Calculated properties

Compound  Space group  Case  Functional  Mean strain normal to the load axis [%]
rosiaite-type PbSb2O6  -  uniaxial [1-100] strain of +1.5%  PBEsol  -0.576
MgGa2HfO6  #146  uniaxial [0001] strain of +1.5%  HSE06  -0.320